Relaxed structures from a DFT study of a Si dangling bond (backed by three Si) near the interface of Al2O3 on Si(001)

They can include metastable forms and reference structures, such as a clean host or a free molecule. Learned potentials proposed many of the starting structures, and made any amorphous part.

A reaction's end (Al54H4O93Si104, charge +1, net moment 1 μB), relaxed in r2SCAN:
255
Lattice="10.8885 0 0 0 10.8885 0 0.0498 0.3116 31.9149" pbc="T T T"
O 1.458 4.249 0.025
O 4.032 7.092 0.106
Si 8.369 2.578 0.546
Si 0.241 5.296 0.52
Si 5.105 5.921 0.529
Si 6.004 10.43 0.485
Si 7.735 8.762 0.631
Si 10.694 0.434 0.676
Si 2.565 3.191 0.687
Si 3.041 8.256 0.71
Si 6.863 1.337 1.836
Si 1.381 6.963 1.802
Si 6.804 6.974 1.834
Si 1.431 1.55 1.947
Si 9.567 4.165 1.868
Si 9.49 9.694 1.879
Si 4.103 4.342 1.979
Si 4.311 9.681 1.993
Si 5.513 2.839 3.145
Si 2.841 0.158 3.224
Si 8.205 5.59 3.153
Si 0.031 8.313 3.168
Si 8.203 0.135 3.342
Si 0.007 2.854 3.314
Si 2.705 5.661 3.306
Si 5.541 8.27 3.366
Si 6.854 4.218 4.535
Si 1.416 9.676 4.541
Si 4.153 1.539 4.593
Si 1.38 4.248 4.637
Si 9.555 6.957 4.556
Si 9.564 1.5 4.675
Si 4.104 6.961 4.666
Si 6.878 9.643 4.702
Si 5.489 5.562 5.94
Si 0.07 0.125 5.957
Si 5.486 0.16 5.982
Si 2.768 2.877 5.96
Si 8.191 2.891 5.97
Si 0.017 5.612 5.966
Si 2.746 8.34 5.971
Si 8.243 8.283 6.008
Si 1.41 1.5 7.325
Si 6.848 1.522 7.345
Si 4.131 4.229 7.318
Si 9.555 4.245 7.333
Si 6.843 6.921 7.329
Si 1.395 6.969 7.329
Si 4.11 9.684 7.336
Si 9.606 9.666 7.335
Si 2.753 0.141 8.701
Si 8.234 0.146 8.679
Si 0.028 2.86 8.678
Si 5.478 2.886 8.69
Si 2.773 5.596 8.668
Si 8.202 5.586 8.707
Si 0.052 8.32 8.706
Si 5.481 8.306 8.679
Si 4.12 1.512 10.024
Si 1.395 4.237 10.015
Si 9.561 6.975 10.046
Si 6.866 9.669 10.029
Si 9.564 1.505 10.082
Si 6.846 4.226 10.067
Si 4.131 6.939 10.058
Si 1.391 9.676 10.084
Si 5.525 0.183 11.354
Si 2.74 2.856 11.36
Si 8.172 2.851 11.444
Si 0.027 5.599 11.369
Si 5.528 5.611 11.435
Si 2.756 8.293 11.409
Si 8.207 8.318 11.43
Si 0.024 0.136 11.466
Si 4.159 4.164 12.681
Si 9.533 4.273 12.729
Si 4.188 9.682 12.652
Si 1.395 1.534 12.782
Si 6.828 1.478 12.845
Si 1.377 6.922 12.763
Si 6.901 6.962 12.847
Si 9.514 9.682 12.853
Si 2.885 0.151 14.015
Si 2.792 5.489 13.984
Si 10.842 2.911 14.086
Si 5.547 8.45 14.089
Si 5.436 2.855 14.17
Si 8.25 5.559 14.233
Si 10.835 8.212 14.162
Si 8.144 0.14 14.294
Si 4.177 6.938 15.166
Si 1.244 9.866 15.166
Si 1.432 4.184 15.377
Si 4.083 1.478 15.579
Si 9.445 1.67 15.567
Si 6.793 4.197 15.55
Si 9.553 6.924 15.71
Si 6.752 9.691 15.739
H 2.056 9.302 16.379
Si 0.429 0.69 16.451
Si 2.168 2.312 16.617
Si 5.654 5.904 16.655
Si 2.818 7.924 16.698
Si 0.478 5.783 16.753
Si 7.939 8.099 17.047
Si 5.571 0.437 17.12
Si 7.911 2.748 17.069
O 1.539 7.024 17.111
O 6.808 6.909 17.293
O 6.933 1.398 17.53
H 4.807 5.398 17.753
O 3.687 8.59 17.837
O 0.43 5.049 18.206
O 2.253 2.4 18.272
O 8.501 8.745 18.405
O 8.284 3.363 18.485
O 5.161 0.365 18.747
O 1.415 10.064 19.157
Al 1.624 0.876 19.273
Al 1.052 3.647 19.264
Al 7.016 0.887 19.433
Al 3.783 8.216 19.526
O 8.776 0.61 19.592
O 0.322 2.053 19.613
O 2.485 4.705 19.619
O 5.476 7.608 19.637
O 5.402 4.715 19.811
Al 1.151 6.062 19.789
O 7.936 5.61 19.878
Al 8.642 9.637 19.937
O 2.24 7.5 19.984
Al 6.278 6.139 20.081
O 10.69 7.227 20.09
Al 7.655 3.771 20.172
O 6.58 2.303 20.322
Al 0.847 8.818 20.319
O 6.905 10.161 20.317
Al 4.432 11.084 20.45
O 2.867 1.01 20.531
Al 9.84 1.593 20.615
Al 3.903 4.433 20.583
O 0.24 4.691 20.566
Al 9.136 6.625 20.728
O 4.294 9.386 20.731
O 10.171 9.645 20.795
Al 6.062 8.703 21.005
O 8.087 8.11 21.102
O 9.083 3.116 21.17
O 4.131 3.022 21.612
O 6.127 6.612 21.818
O 5.243 0.726 21.933
O 10.652 0.937 22.019
O 3.43 5.505 22.011
Al 2.788 1.925 22.059
Al 5.853 2.5 22.079
O 6.939 4.059 22.055
O 1.398 9.239 22.078
Al 10.469 4.42 22.166
O 1.517 3.155 22.334
O 9.105 5.679 22.251
Al 10.649 10.042 22.509
Al 4.67 6.467 22.784
O 6.236 9.139 22.76
O 7.377 1.671 22.912
Al 8.225 8.446 22.912
Al 6.684 10.934 22.929
Al 8.339 3.116 22.984
Al 2.192 4.655 22.983
O 0.741 5.618 23.05
Al 7.237 5.572 23.122
O 10.018 8.309 23.168
O 8.374 10.225 23.242
O 2.172 0.927 23.347
O 3.991 7.968 23.264
Al 2.439 8.79 23.394
Al 0.416 1.779 23.541
O 10.082 3.155 23.46
O 5.3 2.729 23.963
O 5.502 5.563 24.011
Al 10.917 6.996 23.952
O 7.676 7.147 23.974
O 10.746 10.844 24.231
O 7.963 4.34 24.317
Al 4.99 9.187 24.287
O 3.004 4.108 24.419
O 5.76 10.832 24.518
O 1.474 7.866 24.564
Al 4.76 4.197 24.722
O 3.226 9.791 24.691
Al 9.137 10.502 24.841
Al 2.18 0.458 25.102
Al 5.095 1.428 25.101
O 1.051 2.054 25.318
O 10.261 6.157 25.354
Al 8.879 5.063 25.601
O 5.714 8.286 25.647
O 3.468 1.588 25.719
Al 7.407 7.682 25.664
O 8.556 9.061 25.692
Al 2.317 3.173 25.869
O 8.573 0.63 26.185
Al 1.998 8.434 26.204
O 7.725 6.093 26.449
O 1.451 10.221 26.425
O 4.487 4.342 26.493
O 1.854 4.928 26.52
O 5.893 2.035 26.567
O 9.883 4.226 26.816
O 3.471 7.44 26.757
Al 0.289 5.739 26.916
Al 3.384 5.705 27.069
Al 7.369 1.382 27.182
O 0.8 7.518 27.179
Al 5.184 8.109 27.417
Al 8.237 9.757 27.365
Al 4.729 2.867 27.683
O 7.265 8.286 27.669
Al 0.419 10.864 27.736
O 2.725 2.906 27.75
Al 9.686 2.981 28
O 9.948 9.723 27.952
O 7.974 2.654 28.186
Al 7.621 6.586 28.176
O 7.059 10.89 28.21
O 10.625 1.519 28.337
O 5.661 6.548 28.266
O 4.687 9.43 28.373
O 9.446 6.882 28.527
Al 10.647 8.131 28.483
O 0.53 5.223 28.683
O 4.433 1.355 28.768
Al 1.914 4.192 28.92
O 3.318 5.285 28.853
O 1.804 10.936 28.927
Al 2.704 1.54 28.951
O 5.604 3.78 28.958
Al 5.459 10.756 29.114
O 7.966 5.226 29.301
Al 5.007 5.404 29.418
Al 7.286 3.64 29.534
Al 9.82 5.408 29.619
O 9.919 3.515 29.689
O 1.653 2.68 29.917
O 0.574 8.572 29.886
Al 10.852 2.067 30.183
Al 1.407 9.937 30.371
O 5.708 10.921 30.833
O 0.391 0.419 31.029
O 5.531 5.554 31.036
O 7.536 3.158 31.156
O 10.297 6.02 31.167
H 8.208 8.695 31.163
H 3.443 2.882 31.53
O 2.628 9.622 31.499
O 9.785 1.98 31.884

A reaction's end (Al54H4O93Si104, charge +1, net moment 1 μB), relaxed in r2SCAN:
255
Lattice="10.8885 0 0 0 10.8885 0 0.0498 0.3116 31.9149" pbc="T T T"
O 1.471 4.248 0.016
O 4.046 7.085 0.103
Si 8.376 2.574 0.546
Si 0.252 5.292 0.517
Si 5.118 5.914 0.529
Si 6.015 10.424 0.483
Si 7.746 8.754 0.622
Si 10.704 0.429 0.673
Si 2.578 3.185 0.677
Si 3.053 8.248 0.705
Si 6.878 1.326 1.836
Si 1.397 6.953 1.8
Si 6.821 6.965 1.827
Si 1.446 1.542 1.938
Si 9.583 4.155 1.865
Si 9.503 9.682 1.87
Si 4.117 4.33 1.973
Si 4.326 9.67 1.99
Si 5.527 2.827 3.141
Si 8.222 5.58 3.149
Si 2.855 0.148 3.218
Si 0.046 8.302 3.162
Si 8.22 0.121 3.337
Si 0.026 2.843 3.308
Si 2.722 5.647 3.302
Si 5.558 8.257 3.36
Si 6.875 4.202 4.528
Si 1.434 9.661 4.534
Si 4.171 1.524 4.588
Si 1.4 4.232 4.633
Si 9.574 6.943 4.551
Si 9.587 1.483 4.666
Si 4.125 6.943 4.66
Si 6.897 9.627 4.697
Si 5.512 5.543 5.934
Si 0.091 0.108 5.951
Si 5.506 0.142 5.976
Si 2.789 2.86 5.957
Si 8.214 2.873 5.959
Si 0.038 5.597 5.96
Si 2.766 8.323 5.963
Si 8.263 8.266 6.003
Si 1.434 1.478 7.319
Si 6.876 1.501 7.333
Si 4.157 4.208 7.312
Si 9.578 4.224 7.324
Si 1.421 6.947 7.323
Si 6.867 6.9 7.324
Si 9.631 9.646 7.328
Si 4.131 9.663 7.329
Si 2.777 0.117 8.697
Si 8.258 0.124 8.672
Si 0.054 2.841 8.668
Si 5.51 2.862 8.679
Si 2.803 5.576 8.664
Si 8.229 5.564 8.701
Si 0.08 8.3 8.697
Si 5.501 8.282 8.67
Si 4.16 1.481 10.012
Si 1.431 4.208 10.005
Si 9.596 6.948 10.035
Si 6.891 9.639 10.016
Si 9.595 1.482 10.069
Si 6.872 4.204 10.06
Si 4.158 6.918 10.059
Si 1.421 9.644 10.082
Si 5.547 0.14 11.349
Si 2.786 2.826 11.344
Si 8.204 2.828 11.429
Si 0.077 5.581 11.356
Si 5.558 5.585 11.435
Si 2.784 8.265 11.42
Si 8.232 8.284 11.411
Si 0.051 0.112 11.453
Si 4.176 4.151 12.682
Si 9.572 4.257 12.697
Si 4.214 9.653 12.673
Si 1.465 1.48 12.755
Si 6.85 1.453 12.819
Si 1.405 6.896 12.781
Si 6.931 6.939 12.845
Si 9.545 9.639 12.823
Si 0.056 2.917 14.002
Si 2.843 5.481 14.018
Si 5.445 2.806 14.146
Si 5.552 8.385 14.108
Si 2.883 10.975 14.052
Si 8.332 5.563 14.213
Si 10.888 8.24 14.154
Si 8.12 10.946 14.253
Si 9.743 1.385 15.308
Si 4.183 6.927 15.269
Si 1.49 9.603 15.331
Si 1.467 4.156 15.393
Si 6.82 4.198 15.445
Si 4.103 1.446 15.576
Si 9.616 6.934 15.699
Si 6.761 9.641 15.755
Si 0.606 0.49 16.471
H 9.082 2.283 16.489
Si 2.192 2.272 16.629
Si 5.713 5.863 16.648
Si 2.713 8.101 16.61
Si 0.53 5.794 16.76
Si 5.566 0.401 17.121
O 1.602 6.992 17.148
Si 7.98 8.069 17.057
Si 7.689 2.862 17.159
O 6.88 6.846 17.301
O 6.928 1.408 17.509
H 4.948 5.257 17.755
O 3.584 8.752 17.792
O 0.41 5.049 18.209
O 2.239 2.404 18.283
O 8.498 8.741 18.421
O 8.133 3.465 18.529
O 5.179 0.375 18.759
O 1.359 10.098 19.181
Al 1.592 0.901 19.291
Al 1.05 3.667 19.265
Al 3.747 8.269 19.445
Al 6.981 0.883 19.478
O 8.742 0.632 19.6
O 0.288 2.084 19.61
O 2.491 4.721 19.603
O 5.444 7.647 19.554
Al 1.148 6.086 19.772
O 5.425 4.715 19.852
O 7.905 5.653 19.906
Al 6.248 6.194 20.03
O 2.226 7.531 19.968
Al 8.617 9.643 19.953
O 10.676 7.237 20.101
Al 7.548 3.827 20.241
Al 0.825 8.829 20.328
O 6.538 2.306 20.352
O 6.882 10.163 20.351
O 2.851 1.024 20.536
Al 4.408 11.084 20.461
Al 9.807 1.627 20.619
Al 3.895 4.448 20.588
O 0.257 4.707 20.581
Al 9.116 6.656 20.739
O 4.266 9.385 20.717
O 10.144 9.656 20.809
Al 6.016 8.687 21.017
O 8.071 8.129 21.115
O 9.037 3.149 21.171
O 4.109 3.039 21.622
O 6.06 6.695 21.769
O 5.202 0.733 21.954
O 10.629 0.961 22.014
O 3.398 5.518 22.006
Al 2.781 1.927 22.071
Al 5.815 2.506 22.106
O 6.902 4.085 22.075
O 1.375 9.256 22.085
Al 10.438 4.447 22.164
O 9.078 5.701 22.26
O 1.503 3.149 22.357
Al 10.63 10.064 22.512
Al 4.632 6.495 22.766
O 6.207 9.157 22.772
O 7.346 1.688 22.92
Al 8.204 8.47 22.919
Al 6.658 10.943 22.938
Al 8.317 3.129 22.993
Al 2.166 4.665 22.983
O 0.714 5.627 23.062
Al 7.221 5.594 23.134
O 9.995 8.326 23.181
O 3.962 7.989 23.275
O 8.35 10.246 23.251
O 2.161 0.922 23.351
Al 2.414 8.812 23.403
Al 0.406 1.806 23.532
O 10.06 3.175 23.455
O 5.276 2.747 23.973
O 5.482 5.584 23.978
Al 10.896 7.012 23.96
O 7.646 7.167 23.974
O 10.729 10.865 24.228
O 7.942 4.357 24.325
Al 4.969 9.199 24.299
O 2.989 4.133 24.42
O 5.736 10.848 24.53
O 1.453 7.88 24.568
Al 4.744 4.225 24.719
O 3.202 9.796 24.718
Al 9.123 10.52 24.845
Al 2.156 0.475 25.109
Al 5.075 1.444 25.112
O 1.036 2.077 25.309
O 10.24 6.173 25.363
Al 8.864 5.073 25.611
O 3.448 1.604 25.725
Al 7.392 7.699 25.672
O 5.699 8.298 25.657
O 8.54 9.078 25.695
Al 2.302 3.194 25.868
O 8.564 0.648 26.189
Al 1.989 8.455 26.201
O 1.424 10.239 26.428
O 4.478 4.366 26.491
O 1.839 4.945 26.519
O 7.708 6.106 26.453
O 5.882 2.053 26.57
O 9.87 4.236 26.822
O 3.458 7.455 26.763
Al 0.276 5.756 26.92
Al 3.367 5.721 27.072
Al 7.357 1.397 27.186
O 0.791 7.534 27.179
Al 5.169 8.121 27.424
Al 8.225 9.77 27.37
Al 4.718 2.885 27.684
O 7.257 8.298 27.674
Al 0.405 10.872 27.747
O 2.717 2.924 27.752
Al 9.675 2.991 28.007
O 9.933 9.733 27.961
O 7.964 2.665 28.194
Al 7.612 6.598 28.182
O 7.046 10.903 28.209
O 10.615 1.528 28.344
O 5.653 6.563 28.275
O 4.675 9.443 28.38
O 9.439 6.889 28.528
Al 10.639 8.141 28.485
O 0.524 5.234 28.684
O 4.425 1.369 28.769
Al 2.696 1.551 28.948
Al 1.906 4.204 28.931
O 3.309 5.298 28.857
O 1.801 10.944 28.925
O 5.596 3.793 28.958
Al 5.449 10.77 29.116
O 7.961 5.236 29.306
Al 4.998 5.415 29.42
Al 7.275 3.652 29.543
Al 9.815 5.417 29.623
O 9.916 3.525 29.695
O 1.646 2.686 29.918
O 0.573 8.581 29.884
Al 10.847 2.072 30.187
Al 1.415 9.939 30.369
O 5.71 10.928 30.834
O 0.399 0.42 31.026
O 5.539 5.548 31.034
O 7.538 3.162 31.16
O 10.303 6.024 31.17
H 8.216 8.687 31.152
H 3.454 2.881 31.516
O 2.637 9.613 31.494
O 9.791 1.975 31.881

A reaction's end (Al54H4O93Si104, charge +1, net moment 1 μB), relaxed in r2SCAN:
255
Lattice="10.8885 0 0 0 10.8885 0 0.0498 0.3116 31.9149" pbc="T T T"
O 1.45 4.245 0.036
O 4.029 7.095 0.107
Si 8.366 2.579 0.542
Si 0.234 5.295 0.519
Si 5.101 5.921 0.525
Si 6.002 10.428 0.484
Si 7.734 8.761 0.629
Si 10.692 0.439 0.672
Si 2.561 3.188 0.686
Si 3.037 8.257 0.709
Si 6.862 1.337 1.833
Si 1.378 6.962 1.799
Si 6.801 6.974 1.831
Si 1.428 1.549 1.948
Si 9.562 4.165 1.867
Si 9.489 9.695 1.874
Si 4.1 4.341 1.976
Si 4.31 9.679 1.994
Si 5.511 2.839 3.143
Si 2.839 0.156 3.224
Si 8.201 5.59 3.153
Si 0.03 8.315 3.165
Si 8.202 0.135 3.339
Si 0.005 2.856 3.313
Si 2.703 5.661 3.304
Si 5.54 8.268 3.366
Si 6.853 4.217 4.532
Si 1.414 9.674 4.539
Si 4.152 1.539 4.588
Si 1.378 4.248 4.633
Si 9.554 6.958 4.551
Si 9.562 1.5 4.671
Si 4.102 6.959 4.663
Si 6.878 9.642 4.698
Si 5.489 5.56 5.941
Si 0.068 0.125 5.956
Si 5.485 0.159 5.982
Si 2.767 2.876 5.96
Si 8.19 2.891 5.971
Si 0.016 5.614 5.967
Si 2.745 8.339 5.974
Si 8.243 8.283 6.008
Si 1.409 1.499 7.32
Si 6.847 1.52 7.341
Si 4.13 4.227 7.315
Si 9.555 4.245 7.33
Si 6.843 6.921 7.324
Si 1.394 6.967 7.329
Si 4.109 9.685 7.335
Si 9.605 9.667 7.331
Si 2.75 0.142 8.707
Si 8.232 0.145 8.684
Si 0.03 2.861 8.682
Si 5.476 2.882 8.694
Si 2.774 5.592 8.676
Si 8.203 5.588 8.712
Si 0.053 8.324 8.71
Si 5.481 8.305 8.682
Si 4.119 1.51 10.028
Si 1.4 4.23 10.02
Si 9.563 6.979 10.043
Si 6.865 9.666 10.028
Si 9.568 1.504 10.077
Si 6.845 4.225 10.061
Si 4.132 6.939 10.058
Si 1.393 9.674 10.086
Si 5.519 0.174 11.365
Si 2.741 2.849 11.388
Si 8.174 2.854 11.443
Si 0.04 5.609 11.37
Si 5.528 5.606 11.445
Si 2.761 8.292 11.424
Si 8.209 8.32 11.44
Si 0.024 0.136 11.475
Si 4.157 4.171 12.696
Si 9.537 4.287 12.706
Si 4.18 9.686 12.671
Si 1.399 1.517 12.801
Si 6.824 1.48 12.833
Si 1.376 6.93 12.776
Si 6.899 6.961 12.847
Si 9.515 9.683 12.85
Si 2.813 5.516 14.022
Si 10.836 2.935 14.068
Si 5.526 8.421 14.113
Si 2.85 10.99 14.068
Si 5.442 2.857 14.182
Si 8.268 5.566 14.235
Si 10.873 8.27 14.173
Si 8.141 0.143 14.286
Si 4.152 6.964 15.258
Si 1.439 4.177 15.369
Si 1.428 9.673 15.365
Si 9.489 1.651 15.525
Si 6.826 4.189 15.54
Si 4.092 1.466 15.567
Si 9.592 6.936 15.681
Si 6.759 9.683 15.724
Si 0.442 0.59 16.433
Si 2.147 2.27 16.593
Si 2.672 8.138 16.624
Si 5.68 5.897 16.66
Si 0.516 5.798 16.769
Si 7.97 8.095 17.042
Si 5.58 0.43 17.122
Si 7.947 2.721 17.065
O 1.569 7.015 17.14
O 6.847 6.9 17.281
O 6.953 1.382 17.519
H 4.888 5.352 17.777
O 3.602 8.717 17.793
H 0.11 0.287 17.851
O 2.201 2.347 18.248
O 0.431 5.033 18.205
O 8.524 8.751 18.398
O 8.291 3.354 18.481
O 5.176 0.374 18.748
Al 1.615 0.85 19.311
Al 1.052 3.628 19.268
O 1.508 10.027 19.266
Al 7.019 0.879 19.438
Al 3.751 8.26 19.457
O 8.78 0.608 19.608
O 2.495 4.667 19.603
O 5.453 7.62 19.58
O 0.335 2.047 19.675
O 5.413 4.706 19.82
Al 1.169 6.049 19.774
O 7.928 5.616 19.864
Al 8.651 9.63 19.945
Al 6.264 6.157 20.04
O 2.26 7.474 19.99
O 10.701 7.211 20.096
Al 7.641 3.78 20.166
O 6.582 2.301 20.32
O 6.907 10.15 20.312
Al 0.869 8.786 20.357
Al 4.429 11.084 20.447
O 2.887 1.044 20.534
Al 9.831 1.596 20.639
Al 3.907 4.429 20.582
O 0.262 4.684 20.574
Al 9.136 6.624 20.716
O 4.29 9.384 20.713
O 10.184 9.636 20.8
Al 6.036 8.693 20.988
O 8.097 8.108 21.092
O 9.077 3.128 21.171
O 4.139 3.034 21.631
O 6.107 6.643 21.78
O 5.244 0.727 21.93
O 10.631 0.931 22.044
O 3.416 5.505 22.003
Al 2.804 1.927 22.072
Al 5.855 2.501 22.076
O 6.935 4.064 22.053
O 1.393 9.217 22.109
Al 10.459 4.427 22.162
O 9.095 5.682 22.242
O 1.52 3.142 22.363
Al 10.651 10.035 22.52
O 6.235 9.14 22.748
Al 4.66 6.472 22.758
O 7.377 1.672 22.908
Al 8.218 8.448 22.899
Al 6.684 10.933 22.923
Al 8.335 3.12 22.982
Al 2.186 4.656 22.984
O 0.732 5.616 23.056
Al 7.235 5.576 23.109
O 10.01 8.306 23.177
O 8.371 10.223 23.249
O 2.177 0.914 23.346
O 3.993 7.968 23.269
Al 2.44 8.777 23.414
Al 0.423 1.792 23.536
O 10.078 3.163 23.459
O 5.304 2.731 23.967
O 5.499 5.567 23.981
Al 10.916 6.997 23.956
O 7.666 7.149 23.963
O 10.758 10.829 24.246
O 7.958 4.346 24.315
Al 4.993 9.184 24.284
O 3.004 4.123 24.426
O 5.757 10.831 24.512
O 1.476 7.852 24.58
Al 4.765 4.205 24.712
O 3.223 9.779 24.71
Al 9.144 10.49 24.843
Al 2.171 0.45 25.099
Al 5.092 1.426 25.097
O 1.049 2.056 25.314
O 10.26 6.16 25.36
Al 8.878 5.064 25.598
O 5.718 8.288 25.649
O 3.465 1.584 25.71
Al 7.408 7.681 25.654
O 8.562 9.051 25.7
Al 2.323 3.167 25.86
O 8.574 0.617 26.19
Al 2.005 8.437 26.21
O 7.726 6.096 26.448
O 1.452 10.221 26.435
O 4.5 4.347 26.488
O 1.856 4.919 26.544
O 5.892 2.026 26.566
O 9.88 4.227 26.816
O 3.477 7.44 26.76
Al 0.289 5.745 26.917
Al 3.396 5.706 27.064
Al 7.368 1.375 27.18
O 0.806 7.52 27.189
Al 5.192 8.111 27.419
Al 8.238 9.754 27.367
O 2.737 2.899 27.74
Al 4.734 2.866 27.678
O 7.26 8.29 27.68
Al 0.417 10.865 27.735
Al 9.682 2.981 27.996
O 9.949 9.725 27.961
O 7.972 2.651 28.182
Al 7.621 6.589 28.174
O 7.06 10.889 28.215
O 10.627 1.523 28.335
O 5.663 6.546 28.266
O 4.685 9.427 28.379
O 9.443 6.887 28.532
Al 10.649 8.132 28.49
O 0.524 5.225 28.685
O 4.437 1.355 28.771
O 3.322 5.283 28.848
Al 2.708 1.541 28.947
Al 1.915 4.195 28.881
O 1.803 10.94 28.931
O 5.606 3.777 28.957
Al 5.459 10.755 29.112
O 7.965 5.225 29.299
Al 5.008 5.401 29.414
Al 7.288 3.638 29.529
Al 9.817 5.409 29.616
O 9.912 3.514 29.688
O 1.655 2.691 29.903
O 0.571 8.574 29.898
Al 10.858 2.073 30.172
Al 1.406 9.941 30.371
O 5.705 10.918 30.835
O 0.392 0.427 31.028
O 5.527 5.553 31.035
O 7.53 3.16 31.155
O 10.289 6.017 31.169
H 8.206 8.691 31.162
H 3.436 2.876 31.53
O 2.623 9.629 31.506
O 9.783 1.985 31.886
